{"formula": "amorphous In-Ga-Zn oxide (In:Ga:Zn = 1:2:1)", "case": "Ga atom (bonded to 4 O; 3.19 Å from the defect) at interstitial H (charge -1; as a hydroxyl; nearest metals Zn at 2.5 Å, Zn at 2.5 Å, Zn at 2.5 Å, Ga at 3.2 Å and Ga at 3.2 Å)", "xc": "LAK on r2SCAN geometries", "remark": "such values missed their lab check; a learned potential made the glass; metals trap two of the electrons, and in HSE06 such forms are almost never as stable as charge +1; includes a lasting rearrangement of the glass", "C_Q(⁷¹Ga) [MHz]": 10.4}
{"formula": "SiHMe3 adsorbed on Mo(110), with half a layer of O in threefold hollows (2×1)", "case": "coverage 0.89 per nm², intact", "xc": "r2SCAN+rVV10", "remark": "at best metastable, as a reacted form is lower in r2SCAN+rVV10", "adsorbate net charge from Bader analysis [e]": 0.09, "ΔΦ_ads [eV]": -0.90}
{"formula": "Hf0.5Zr0.5O2:Ce (6.25 cat%) in the monoclinic P21/c phase", "case": "stress-free, one quasi-random Hf15Zr15Ce2O64 cell", "xc": "HSE06 on r2SCAN+rVV10 geometries", "remark": "not checked against measurements", "theoretical bandgap energy (counting any defect levels) [eV]": 4.08}
{"formula": "monoclinic HfO2(-111) ALD starting surface with 2.3 terminal hydroxyls and 2.3 bridging hydroxyls (OH) per nm²", "case": "reaction O-H* + Zr(NMe2)4 → O-Zr(NMe2)3* + HNMe2 (first ligand exchange), 1.31 nm² cell", "xc": "r2SCAN+rVV10", "ΔZPE‡ (transition state minus adsorbed state) [eV]": -0.08, "zero-point correction to E_TS, with the separated reactants as the zero of energy [eV]": -0.05, "zero-point energy correction to the adsorption energy before reaction [eV]": 0.03, "zero-point correction to ΔE_rxn, from the separated reactants to the separated products [eV]": 0.03}
{"formula": "C2H2/Co(0001), clean surface", "case": "coverage 1.19 per nm², intact", "xc": "rev-vdW-DF2", "remark": "the same calculation in r2SCAN+rVV10 missed its lab check", "adsorption energy, defined as E(adsorbate/surface) − E(surface) − E(free adsorbate) [eV]": -2.93}
{"formula": "Hf2 Ni2 Sn1", "sg": "P4/mbm, No. 127", "case": "r2SCAN structure", "xc": "LAK + Boltzmann transport with a constant mean free path", "remark": "not checked against measurements", "Δρ_⊥/ρ_0 (orbital, averaged over three axes, Bλ = 100 T·nm) [%]": 1.3, "Δρ_⊥/ρ_0 (orbital, averaged over three axes, Bλ = 1000 T·nm) [%]": 34, "relative resistivity change from orbital motion in a longitudinal magnetic field, averaged over three axes at Bℓ = 100 T nm [%]": 0.97, "relative resistivity change from orbital motion in a longitudinal magnetic field, averaged over three axes at Bℓ = 1000 T nm [%]": 20}
{"formula": "gas-phase dissociative ionization e⁻ + Ru(CO)2(PMe3) → Ru(CO)2⁺ + PMe3 + 2 e⁻", "xc": "B2GP-PLYP-D3(BJ)//ωB97X-D3(BJ)", "remark": "not checked against measurements", "thermodynamic threshold energy at 0 K [eV]": 9.97}
{"formula": "a-Si3N4 with 4.3 NH2/nm² and 4.3 NH/nm²", "case": "etch step (*N)3Si(NH2) + HF(g) + H2O(g) → (*N)2SiF(NH2) + *NH + H2O(g) (HF breaking the Si-N back bond, with H2O as the proton's relay), at the Si that starts bonded to N at 1.72, N at 1.75, N at 1.77 and N at 1.77 Å, whose 1.77 Å bond breaks, 1.16 nm² cell", "xc": "r2SCAN+rVV10", "remark": "this method missed its lab check on barriers; a lower path may exist; its edge-sharing tetrahedra may be unusually reactive; one patch of a glass that a learned potential made; one site of one small amorphous model; the surface is metastable, as it has a lower form", "activation barrier relative to the adsorbed reactants [eV]": 1.68, "transition-state energy relative to the separated reactants [eV]": 0.27, "reverse activation energy relative to the adsorbed products [eV]": 1.97}
{"formula": "InGaZnO4", "sg": "P2/m, monoclinic", "case": "technetium-on-gallium substitution, spin-1/2 centre with charge +3 and pseudo-Cs symmetry, Ga/Zn row-ordered structure", "xc": "r2SCAN on HSE06 geometries", "total spin population on the Ga atoms [electrons]": 0.01, "total spin population on the In atoms [electrons]": 0.01, "total spin population on the O atoms [electrons]": 0.29, "total spin population on the Tc atoms [electrons]": 0.70, "total spin population on the Zn atoms [electrons]": 0.00}
{"formula": "clean InP(110)", "case": "reaction AsH3(g) → AsH2* + H* (dissociative adsorption; AsH2 goes to the In atom and H to the P atom) at two top atoms that surface each other across a trough (bare In and bare P), 1.47 nm² cell", "xc": "HSE06-D3(BJ)//r2SCAN+rVV10", "remark": "r2SCAN+rVV10 missed its lab check on barriers", "energy barrier relative to the adsorbed reactants [eV]": 0.32, "transition-state energy relative to the separated reactants [eV]": -0.48, "backward energy barrier [eV]": 0.42}
{"formula": "SiCl3OCH3/TaSi2(10-12) (Si-terminated)", "xc": "rev-vdW-DF2", "intramolecular C–H bond length of the adsorbed species [Å]": 1.10, "intramolecular C–O bond length of the adsorbed species [Å]": 1.44, "intramolecular O–Si bond length of the adsorbed species [Å]": 1.63, "longest Si-Cl bond length in the adsorbate [Å]": 2.05}
{"formula": "Ga1 Sb1", "case": "F_{Sb}, neutral, F relaxed off the site, like an interstitial beside a vacancy", "xc": "DFT-r2SCAN", "F displacement from the ideal lattice site [Å]": 1.30}